Computed values

| formula | symmetry | system | functional | remark | result |
|---|---|---|---|---|---|
| Nb4VGa3 | I4/mcm | (101) surface, 6.7 Å film | r2SCAN+SOC | - | density of states within about 0.2 eV of the Fermi level 0.764 states/eV per atom |
| (001)-oriented Ir2Si surface | Pnma | 15.3 Å film | optB86b-vdW | doubtful: it includes the strain energy of another functional's geometry | surface energy 2.38 J/m² |